DFT results

Crystal  Space group  System  Theory  Remark  me* [m₀]
TeSe2  C2, #5  2D form, 5L  rVV10  doubtful  0.19